Calculated properties

AlF3, recoiling F atom, α-AlF3 structure, bonded to 2 Al, 176-atom cell at 0 K, kicked along [0.86 0.14 -1 0.32], 29° from pointing at a bonded neighbour, on a line that passes 0.9 Å from the Al atom 1.6 Å ahead, one trajectory after a recoil of 29.7 eV
functional: HSE06 on r2SCAN geometries
remark: not checked against measurements
stored energy E_stored of the displacement damage after structural relaxation: 5.52 eV

SiC (space group P6_3mc, hexagonal), lattice C atom given an initial recoil energy, 4H polytype, PKA on one of the inequivalent sites with 4 Si nearest neighbors, 192-atom supercell at 0 K, recoil along [-1 0.52 0.48 0.73], 45° from the direction to a bonded neighbor, impact parameter 0.9 Å with the Si atom 4.3 Å ahead
functional: r2SCAN molecular dynamics
remark: not checked against measurements
stored energy of the relaxed damage for a recoil energy of 29.7 eV: 11.86 eV

GaN (space group P6_3mc, hexagonal), lattice Ga atom given an initial recoil energy, one trajectory in a 192-atom wurtzite supercell at 0 K, primary knock-on atom bound to 4 N and given 74 eV of kinetic energy, impulse approx. 3° from [11-20] and 33° from aiming at a bonded neighbour, launch line offset 0.2 Å from the Ga atom 3.2 Å ahead
functional: r²SCAN
remark: not checked against measurements
stored energy E_stored of the displacement damage after structural relaxation: 8.15 eV

BN (space group F-43m, cubic), lattice N atom given an initial recoil energy, 184-atom simulation box at 0 K, one trajectory at recoil energy 29.7 eV, 4 bonded B neighbours, knock-on direction tilted approx. 3° from [110] and 33° from the direction towards one of them, N atom 2.5 Å forward along the recoil axis and 0.1 Å off it
functional: r²SCAN
remark: not checked against measurements
stored energy E_stored of the displacement damage after structural relaxation: 14.58 eV

WS2, lattice S atom given an initial recoil energy, 2H phase, one run with a 24.8 eV PKA bonded to 3 W atoms, 150-atom cell at 0 K, r2SCAN+rVV10 lattice constants, PKA launched ~3° off [10-10] and 65° from the vector to a bonded neighbour, aimed 1.4 Å wide of the W atom 3.7 Å in front
functional: r²SCAN
remark: not checked against measurements
stored energy E_stored of the displacement damage after structural relaxation: 6.57 eV